Computed values

the (10-11) twin boundary in WC-type WC by r²SCAN + Landauer transport (remark: this method missed its lab check on pure metals' clean boundaries) -> specific resistance 3.74 fΩ m², mean electron reflection probability 50.4 %, Landauer conductance per area 0.1348 ×10¹⁵ S/m²
junction formed by CsCl-type NiAl(110) on bcc Ta(110), listed from the bottom up, matched at 6:4 surface cells, each crystal's close-packed rows turned from the last one's by 16° by LAK + Landauer transport (remark: the same calculation in r2SCAN missed its lab check on sharp joins of pure metals; an idealized interface) -> specific resistance 1.20 fΩ m², mean electron reflection probability (incident from the lower Ta) 69.2 %, mean electron reflection probability (incident from the upper NiAl) 51.3 %, Landauer conductance per area 0.5015 ×10¹⁵ S/m²